Simulation summary

4H-CSi, point defect Ru_i, 4H polytype, charge +1, spin 1/2, about Cs symmetry, nucleus: C with 4 Si at 1.86 to 1.98 Å and 1 Ru at 2.35 Å, 2.35 Å from the atom with the most spin by HSE06 (remark: rough, as it's sensitive to the k-mesh) => ¹³C hyperfine tensor eigenvalue with the smallest absolute value 28.2 MHz, intermediate-magnitude principal value of the ¹³C hyperfine tensor 28.8 MHz, largest-magnitude principal value of the ¹³C hyperfine tensor 45.4 MHz, core-polarization contribution to the ¹³C isotropic hyperfine coupling constant -4.38 MHz
C [Fd-3m, no. 227], point defect Pt_C, charge +1, spin 1/2, about C3v symmetry, nucleus: C with 4 C at 1.52 to 1.55 Å, 5.45 Å from the atom with the most spin, mean of 3 alike by HSE06 => ¹³C hyperfine tensor eigenvalue with the smallest absolute value 9.29 MHz, intermediate-magnitude principal value of the ¹³C hyperfine tensor 9.44 MHz, largest-magnitude principal value of the ¹³C hyperfine tensor 13.4 MHz, core-polarization contribution to the ¹³C isotropic hyperfine coupling constant -1.12 MHz